{"formula": "B1 C1 Mg4", "sg": "#164", "case": "P-3m1 ordered phase, 0% dissimilar pairs", "xc": "PBEsol+D3", "average DOS within approximately ±0.4 eV of the Fermi level [states/eV per atom]": 0.255}